Simulation summary

| compound | symmetry | method | volume per atom [Å3/atom] |
|---|---|---|---|
| rhombohedral NiPt | R-3m, rhombohedral | SevenNet-0 (machine-learned potential) | 13.5 |
| tetragonal Al6NbTa | P4/mmm, tetragonal | MACE-MPA-0 (machine-learned potential) | 15.4 |